Computed values

crystal & space group & system & method & remark & result \\
\hline
SrAl₂Sb₂O₇ & No. 155 & oxygen vacancy, site 18f at -0.0 0.61 0.07 & r2SCAN with HSE06 band edges & further charges may be stable & trap level Et − Ev (+2/+1) 1.56 eV; trap depth Ec − Et (+2/+1) 2.82 eV; trap level Et − Ev (+1/0) 1.76 eV; trap depth Ec − Et (+1/0) 2.62 eV \\
HfMnSb₂ & No. 164 & dilute solid solution of vanadium & r2SCAN & it replaces Mn & solution enthalpy at the solid solubility limit -0.03 eV; volume change -0.7 Å³ per solute atom; solute magnetic moment 2.3 μ_B \\
tungstenite (tungsten disulfide) & No. 194 & oxygen dopant on a sulfur site paired with a chlorine dopant on a sulfur site & HSE06 & shallow levels aren't counted & maximum stable defect charge q 1 e; most negative stable charge state 0 e \\
TbHo3S6 & P21/m & - & r2SCAN & - & dNN(Ho–S) 2.64 Å; dNN(Tb–S) 2.81 Å \\
YAl7N8 & Cm & N vacancy, site 2a at 0.7 0 0.01 & r2SCAN with HSE06 band edges & further charges may be stable & trap level Et − Ev (0/−1) 4.23 eV; trap depth Ec − Et (0/−1) 0.30 eV \\
AgCuZnSiTe₄ & No. 82 & zinc-on-copper antisite defect, in the growth that favours it most & r2SCAN+rVV10 with HSE06 band edges & further charges may be stable & defect formation energy at mid-gap 0.61 eV \\
PtₓNb₁₋ₓSe₂ (x = 0.857) & No. 164 & random solid solution & r2SCAN+rVV10 & - & mean nearest-neighbor Pt–Se bond distance 2.52 Å; mean nearest-neighbor Nb–Se bond distance 2.63 Å \\
Ba3As2P4O16 & C2/c & Ge on As's site & r2SCAN with HSE06 band edges & - & ZPL energy for electron capture by the 0 charge state 3.99 eV; reorganization energy for electron capture by the q = 0 defect 1.88 eV; average phonon energy ⟨ħω⟩ for electron trapping at a defect of charge 0 68 meV; Huang–Rhys factor S (lower bound, electron capture, q = 0) 27.8; classical CC-diagram barrier to nonradiative electron trapping by a defect of charge 0 0.59 eV; emission maximum assuming radiative electron capture by a center of charge 0 2.10 eV \\
MgCd₄Te₅ & No. 119 & cadmium-on-tellurium antisite defect, site 2c at 0 0.5 0.25, in the growth that favours it most & r2SCAN+rVV10 with HSE06 band edges & further charges may be stable & formation energy E_f of the defect with charge +2 for a Fermi level at the top of the valence band 0.25 eV; formation energy E_f of the defect with charge +1 for a Fermi level at the top of the valence band 1.22 eV; formation energy E_f of the defect with charge 0 for a Fermi level at the top of the valence band 2.14 eV; formation energy E_f of the defect with charge -1 for a Fermi level at the top of the valence band 3.77 eV; formation energy E_f of the defect with charge -2 for a Fermi level at the top of the valence band 5.83 eV \\
beta-strontium cyanamide & No. 166 & sodium dopant on a strontium site, in the growth that favours it most & r2SCAN with HSE06 band edges & further charges may be stable & formation energy E_f of the defect with charge 0 for a Fermi level at the top of the valence band 2.41 eV; formation energy E_f of the defect with charge -1 for a Fermi level at the top of the valence band 3.52 eV \\
tritin octafluoride & No. 14 & - & r2SCAN+rVV10 & - & layer exfoliation energy 20.6 meV/Å^2; layer exfoliation energy (ΔE_exf) 66 meV/atom; ionization potential (IP) of the isolated layer 6.90 eV; depth of the monolayer conduction band minimum below the vacuum level 2.85 eV \\
SnS2 & Fd-3m & Nb on Sn's site, in the growth that favours it most & r2SCAN with HSE06 band edges & further charges may be stable & defect formation energy at mid-gap 0.70 eV \\